DFT results

- CuPt (Pmma, #51): HSE12 average DOS within approximately ±0.2 eV of the Fermi level 0.291 states/eV per atom, Fermi velocity averaged over the Fermi surface 7.964 10⁵ m/s
- CsYSe2 (R3m): DFT-HSE06 enthalpy of formation -1.95 eV/atom
- Ag<sub>2</sub>SSe<sub>3</sub>SiZn (Pmn2<sub>1</sub>, #31): SCAN (remark: doubtful: it includes the strain energy of another functional's geometry) enthalpy of formation -0.46 eV/atom
- CdGeS<sub>4</sub>Zn (I-4, #82): DFT-r2SCAN hole eff. mass (directional harmonic avg.) 0.551 m_e
- Hf2ZrGa3Al6 (Fmmm): DFT-PBEsol enthalpy of formation -0.47 eV/atom
- Bi<sub>4</sub>CsKMg<sub>4</sub>Rb<sub>2</sub> (I4mm, #107): DFT-PBEsol effective mass of electrons 0.06 m_e
- O<sub>6</sub>SeSr<sub>2</sub>Zn (Fm-3m, #225): DFT-PBEsol G<sub>VRH</sub> 78.51 GPa, VRH-averaged elastic modulus E 199.4 GPa, elastic stiffness constant C<sub>11</sub> 226.4 GPa, elastic stiffness constant C<sub>12</sub> 103.3 GPa, elastic stiffness constant C<sub>44</sub> 92.38 GPa, highest Γ-point phonon frequency of the simulation cell 706.2 cm⁻¹
- KNa2AuS2 (Pnnm): DFT-HSE06 theoretical band-gap energy 3.24 eV
- C<sub>2</sub>InNb<sub>4</sub>Si (P-6m2, #187): HISS theoretical band-gap energy 0.00 eV
- cubic antiperovskite Ca3GeO (Pm-3m), +1.5% uniaxial strain along [001], other dimensions held: DFT-HSE06 lowest zone-center optical phonon frequency (negative if imaginary) 100.1 cm⁻¹
- AuGaPt (P6<sub>3</sub>/mmc, #194): DFT-r2SCAN V/N 15.8 Å3/atom
- C<sub>2</sub>HfMo<sub>2</sub>N (P3m1, #156): PET-OMat-S (machine-learned potential) enthalpy of formation -0.50 eV/atom
- B<sub>6</sub>GaMn<sub>2</sub> (R-3m, #166): PET-OMat-S (machine-learned potential) (remark: without LO-TO splitting) highest Γ-point phonon frequency 902 cm⁻¹
- tetragonal platinous sulfide: DFT-HSE06 theoretical direct gap E<sub>g</sub>,dir 1.818 eV; vs lab value: band gap 0.64 eV (tetragonal, B17, polycrystal, thermal gap, p-type)
- Ca<sub>4</sub>ClIN<sub>2</sub> (P-6m2, #187), ε_[11-20] = -3%, uniaxial: DFT-HSE06 theoretical band-gap energy 3.23 eV
- B<sub>6</sub>MgTi<sub>2</sub> (P6/mmm, #191): DFT-r2SCAN density 3.887 g/cm3, average nearest-neighbor distance ⟨d<sub>NN</sub>⟩ 1.954 Å, a 5.274 Å, lattice constant c 3.279 Å, average Ti-site bond length (12 nearest neighbors) 2.399 Å
- HgPtCl6 (C2/m), +1.5% uniaxial strain along [001]: HSE06+D3 V/N 25.8 Å3/atom
- CGeSi (P3m1, #156), external pressure of 6 GPa: DFT-PBEsol lowest zone-center optical phonon frequency (negative if imaginary) 69.32 cm⁻¹
- YHfNi (P4/nmm): PET-OMat-S (machine-learned potential) (remark: without LO-TO splitting) highest Γ-point phonon frequency 199 cm⁻¹
- Ni3SnN (Pm-3m): DFT-r2SCAN a 3.867 Å, density 8.868 g/cm3, average nearest-neighbor distance ⟨d<sub>NN</sub>⟩ 2.094 Å, mean bond length at the Ni site for 2-fold coordination 1.933 Å
- Cd<sub>2</sub>MgS<sub>4</sub>Zn (Pm, #6): DFT-HSE06 V/N 23.3 Å3/atom
- Ge<sub>2</sub>La<sub>2</sub>ScZr (Immm, #71): DFT-PBEsol enthalpy of formation -0.69 eV/atom
- Ruddlesden-Popper Ba2SnO4 (I4/mmm), -0.5% uniaxial strain along [001]: rigid-ion Morse (force field) energy relative to the unstrained structure 0.196 meV atom⁻¹, σ<sub>uniaxial</sub> (tensile > 0) -0.783 GPa
- CuAu-ordered GaAlN2 (P-4m2): HSEsol theoretical band-gap energy 4.12 eV